Calculations on Cs4 Ge8 Sn1 [I4mm] with HSE06 yield a calculated direct gap E_g^dir of 2.29 eV and a calculated band gap in the presence of spin-orbit coupling of 2.16 eV.
Calculations on Ag2 Pt1 S4 Zn1 [C2/m] with r2SCAN+rVV10 yield a calculated direct gap E_g^dir of 0.97 eV.
With r2SCAN+U, we obtain for Li1 O2 V1 [C2/m] a calculated direct gap E_g^dir of 1.46 eV.
With HSE06, we obtain for O3-sodium cobalt oxide a calculated direct gap E_g^dir of 4.23 eV.